Computed values

| Formula | Case | Functional | Result |
|---|---|---|---|
| [Ca(OH)(H2O)6]⁺(aq) | capped trigonal prismatic, singlet | ωB97M-V/SMD//B3LYP-D4 with no outer waters | Ca IAO atomic charge 1.77 e; mean IAO charge of the aqua ligands 0.01 e; OH ligand charge (IAO) -0.82 e; IAO charge on the most positive H 0.428 e |
| aqueous [Ca(NH3)(OH)(H2O)4]⁺ | octahedral, singlet | ωB97M-V/SMD//B3LYP-D4 with no outer waters | Ca IAO atomic charge 1.77 e; intrinsic atomic orbital charge on the ammonia ligand 0.04 e; mean IAO charge of the aqua ligands 0.03 e; OH ligand charge (IAO) -0.94 e; IAO charge on the most positive H 0.430 e |
| [Ca(SO4)(H2O)5](aq) | distorted pentagonal bipyramidal, singlet, ligand bound by 2 sulfuryl O; ligand, in any protonation state: sulfate | ωB97M-V/SMD//B3LYP-D4 with no outer waters | Ca IAO atomic charge 1.76 e; sum of IAO partial charges over the atoms of the SO4 ligand -1.86 e; mean IAO charge of the aqua ligands 0.02 e; IAO charge on the most positive H 0.430 e |